Task: estimate the MACE-MPA-0+D3(BJ) (machine-learned potential) result for Mg2STe (P3m1, trigonal).
Answer: softest optical mode frequency at q = 0 (negative if unstable) 59.81 cm^-1

In the lab, In2Te5 (phase not stated) shows a formation enthalpy of -45.8 kcal/mol (298 K).
Q: What does PET-OMat-S (machine-learned potential) give for In2Te5 (I4/m)?
A: The formation enthalpy is -0.2 eV/atom.

Q: What does GFN1-xTB (tight binding) give for thiospinel CuS4Ti2 ((001)-plane biaxial strain: -2%)?
A: The N(E) within ~0.4 eV of EF is 1.001 states/eV per atom, the total energy per atom referenced to zero strain is 4.448 meV per atom and the half-trace of the in-plane stress tensor (compression negative) is -2.126 GPa.

Task: estimate the r2SCAN meta-GGA result for a sheet of GeSb2Te4 (+1% uniaxial strain in its plane, at right angles to a shortest lattice vector, other dimensions held).
Answer: total energy per atom referenced to zero strain 0.540 meV per atom and uniaxial stress (tension positive) 0.889 N/m

Task: estimate the MACE-MPA-0 (machine-learned potential) result for K2BiNbO6 (Pmm2).
Answer: softest optical mode frequency at q = 0 (negative if unstable) -168.7 cm^-1

Q: What does SevenNet-0 (machine-learned potential) give for antiperovskite Cr3GaN (Pm-3m, cubic) ((001)-plane biaxial strain: -1.2%)?
A: The volume per atom is 11 Å³/atom.

Q: What does revPBE+D3(BJ)-ATM give for AsO4Sc (I-4, tetragonal)?
A: The theoretical band gap is 4.7 eV.

Q: What does MACE-MPA-0 (machine-learned potential) give for NbPt2 (Immm, orthorhombic)?
A: The softest optical mode frequency at q = 0 (negative if unstable) is 89.45 cm^-1.